Simulation summary

According to r2SCAN + Boltzmann transport with a constant mean free path, FeB-type YPt (r2SCAN-relaxed structure, b < c < a) (remark: this method missed its lab check; the bands' parts of the mean Hall coefficient nearly cancel, so unequal scattering could change even its sign) has a Hall carrier concentration nH at 295 K (from the magnitude of the mean RH) of 37.8 ×10²² cm⁻³ and a ratio of Hall mobility to mean free path (in nm) at 295 K of 0.101 cm²/Vs.

According to RPBE + harmonic transition-state theory on rescaled rev-vdW-DF2 geometries and vibrations, inward diffusion of H at the Si-terminated MnP-type RhSi(011) surface (axes b < a < c, 1.3 H atoms/nm², from its most stable site up to 2.15 Å deep to that 2.15 to 4.3 Å deep, no tunneling) (remark: not checked against measurements) has a decadic logarithm of the 200 °C rate coefficient in s⁻¹ of 7.9, a decadic logarithm of the 300 °C rate coefficient in s⁻¹ of 8.8 and a decadic logarithm of the 400 °C rate coefficient in s⁻¹ of 9.4.

According to DD-r2SCAN, a vacancy of Ge next to interstitial H in α-quartz GeO2 (P3121) (in its lowest form at each charge) (remark: not checked against measurements) has a relaxation volume for q = -1, EF at the VBM of -15.6 Å^3, a defect relaxation volume in charge state -1 at EF = E_CBM of -23.2 Å^3, a biaxial strain coefficient of the formation energy ((001) plane, tensile strain positive) in charge state -1, Fermi energy at the valence-band maximum of 110 meV/%, a minimum ∂E_form/∂ε over orientations, uniaxial tension along [100] with lateral relaxation, charge state -1, Fermi level at Ev of -21 meV/% and a max ∂E_form/∂ε for [100] uniaxial stress, tension positive, maximum taken over orientations, charge state q = -1, εF = VBM of 118 meV/%.

At the r2SCAN + SOC level, 1T-CoTe2 (cell and coordinates from the r²SCAN meta-GGA) (remark: without dispersion, so weakly bound layers or chains may lie too far apart) shows a ρλ along the a axis at constant λ of 13.3 ×10⁻¹⁶ Ω m², a resistivity–mean free path product for transport along c, constant-λ approximation of 34.5 ×10⁻¹⁶ Ω m² and a resistivity times electron mean free path (same λ for all states, from the directional mean of the conductivity) of 16.7 ×10⁻¹⁶ Ω m².

According to transition-state theory on r2SCAN+rVV10, a single Ru adatom on Co(0001) with a quarter monolayer of N (remark: not checked against measurements; the added element's arrangement is assumed; the prefactor is assumed, and may be tenfold off) has a surface-diffusion hop rate per path, lowest-barrier direction, 25 °C of 6.9e-05 s⁻¹, a surface-diffusion hop rate per path, lowest-barrier direction, 100 °C of 0.22 s⁻¹, a surface-diffusion hop rate per path, lowest-barrier direction, 250 °C of 2400 s⁻¹ and a surface-diffusion hop rate per path, lowest-barrier direction, 400 °C of 430000 s⁻¹.

At the LAK ΔSCF on r2SCAN geometries level, a Ga atom (with a share of the trapped electrons; neighbours O at 1.80 and 1.93 Å; nearest metal In at 2.66 Å; 1.65 Å from the defect) at an O vacancy holding one H (charge -1; as H on metal; the missing O was bonded to 1 In and 2 Ga; nearest metals Ga at 1.6 Å, Ga at 1.8 Å, In at 2.3 Å, Zn at 3.2 Å and Zn at 3.2 Å) in low-density amorphous InGaZnO4 (4.75 g/cm³) (remark: not checked against measurements; a learned potential made the glass; metals trap two of the electrons, and in HSE06 such forms are almost never as stable as charge +1; without the cell's charged background, about 0.2 eV higher per unit of positive charge) shows a XPS chemical shift ΔEb of the Ga 2p level relative to its mean in the defect-free film of -0.02 eV.

At the HSE06 ΔSCF on r2SCAN+rVV10 geometries level, a surface Ga atom (bonded to 4 O; 0.7 Å below the adsorbate-free surface's top heavy atom) beside reacted EtSH (split into C2H5S (on Ga) and H (on O)) on bare (010) face of beta-Ga2O3 (coverage = 0.73/nm2) (remark: its lab check passed, but had no case like this; the surface is metastable, as it has a lower form; its calibration, in a metal, may not carry over; other products may be lower) shows an EB(Ga 2p3/2) (adsorbate-free surface E_vac = 0, calibrated to one experimental line) of 1124.22 eV.

According to rev-vdW-DF2 with HSE06 band edges, B substituting for N in InAl7N8 (Cm) (alloy with ordered site occupancy, 2a crystallographic site with 4 adjacent aluminum atoms, 1.94 Å away on average, μi set to the energy per atom of each pure element) (remark: not checked against measurements) has a formation energy (EF = Eg/2) of 6.59 eV and a favored charge state for the Fermi level at the gap center of 0.00 e.